Simulation summary

Within HSE06, CrFCl₂ [Immm] (under biaxial strain of +2% in the (001) plane, other dimensions fixed) (remark: doubtful: the k-points may have missed a band edge, or a crossing of bands) is found to have a CBM effective mass of 1.15 m_e.
Ga₄GeSb₂Se [I4̄2m] was studied in HSE06, where its CBM effective mass equals 0.04 m_e.
Within LDA, Li₉BiSb₂ [Immm] ((001) in-plane biaxial strain of -0.75%) (remark: doubtful) is found to have a CBM effective mass of 0.37 m_e.
Within HSE06+D3, C8H12S4 [P-1] (at 3 GPa) is found to have a CBM effective mass of 1.63 m_e.
Within rVV10, IBrCl₂ [P1̄] is found to have a CBM effective mass of 0.48 m_e.
MgAg2Mn2O6 [R-3] was studied in PBEsol, where its CBM effective mass equals 1.81 m_e.
LuBiC₃N₆ [R3] ((0001) in-plane biaxial strain of +2%) was studied in LAK, where its CBM effective mass equals 1.20 m_e.
Within r2SCAN+D3(BJ), C8H4N2 [P21/c] is found to have a CBM effective mass of 2.33 m_e.
cadmium silicon phosphide chalcopyrite was studied in vdW-DF-cx, where its CBM effective mass equals 0.34 m_e.
CaH₂Te₂ [P3̄m1] was studied in rVV10, where its CBM effective mass equals 0.50 m_e.
Within HSE06, calcium peroxide [Pna2₁] is found to have a CBM effective mass of 1.59 m_e.
ruthenium tetroxide [C2/c] ((001) in-plane biaxial strain of +2%) was studied in rev-vdW-DF2, where its CBM effective mass equals 2.43 m_e.
InAl3BP5 [Cm] was studied in SCAN, where its CBM effective mass equals 0.44 m_e.
Na₂SiMoN₄ [I4̄] ((001) in-plane biaxial strain of +3%) was studied in vdW-DF-C09, where its CBM effective mass equals 1.22 m_e.
C₁₀H₈N₂S₂ [P2₁/c] (under 6 GPa) was studied in MGGAC, where its CBM effective mass equals 0.96 m_e.
HgBe₃S₃Se [Pmm2] was studied in PBEsol, where its CBM effective mass equals 0.29 m_e.
BaCaHf2O6 [Fm-3m] (on the lattice of BaSrHf2O6) was studied in r2SCAN, where its CBM effective mass equals 0.51 m_e.
C₁₀H₇Sb₃ [P1̄] was studied in r2SCAN+D3(BJ) (remark: doubtful), where its CBM effective mass equals 0.72 m_e.
chalcopyrite CuBS₂ (under biaxial strain of +1.6% in the (100) plane, other dimensions fixed) was studied in PBEsol, where its CBM effective mass equals 0.45 m_e.
Ta3NbO10 [Cm] (+0.8% biaxial strain in the (001) plane) was studied in r2SCAN (remark: doubtful), where its CBM effective mass equals 0.47 m_e.
Pb₄Cd₂O₄BrCl₃ [P1] ((010) in-plane biaxial strain of -1.5%) was studied in LDA, where its CBM effective mass equals 0.44 m_e.
tetragonal scheelite BVO [I4₁/a] (under biaxial strain of +1.6% in the (001) plane, other dimensions fixed) was studied in PBEsol, where its CBM effective mass equals 1.10 m_e.
Within optB88-vdW, NaCaIrH6 [P42/mmc] (remark: doubtful) is found to have a CBM effective mass of 0.55 m_e.
Within PBEsol, copper scandium oxide [Fdd2] is found to have a CBM effective mass of 1.78 m_e.
Within r2SCAN, InAlPAs [P3m1] (+3% [11̄00] uniaxial strain, lateral dimensions fixed) is found to have a CBM effective mass of 0.12 m_e.
Cd₄Mg₃ZnS₂Te₆ [Cm] (+1.5% shear deformation between [010] and [100]) was studied in r2SCAN, where its CBM effective mass equals 0.16 m_e.
LiSr2AuO4 [P4/mmm] (-2% biaxial strain in the (001) plane) was studied in PBEsol, where its CBM effective mass equals 0.33 m_e.
Ag₂GeS₃ [Cmc2₁] ((100) in-plane biaxial strain of +2.4%) was studied in LDA, where its CBM effective mass equals 0.11 m_e.
Measurements on ZnS (hexagonal (C6v)) find an electron mass of 0.28 m_e (single crystal). Within PBEsol, 6H-zinc sulphide [P6₃mc] is found to have a CBM effective mass of 0.17 m_e.
Within PBEsol, TlNaCdS2 [P2/c] is found to have a CBM effective mass of 0.43 m_e.
Within PBEsol, SnSi₅C₆ [R3] (uniaxial strain ε = -2% along [0001]) (remark: doubtful) is found to have a CBM effective mass of 0.38 m_e.
Pb4Sn3Te7 [R3m] was studied in vdW-DF-C09 (remark: doubtful), where its CBM effective mass equals 0.12 m_e.